Simulation summary

[PBEsol] monoclinic ZrO2 (P21/c), -1.2% uniaxial strain along [100]: strain energy = 1.115 meV atom⁻¹, uniaxial stress (tension positive) = -2.306 GPa